{"compound": "wurtzite magnesium telluride", "method": "HSE06+D3", "theoretical band gap [eV]": 3.57, "measured": "band gap 3.49 eV (β, wurtzite, direct)"}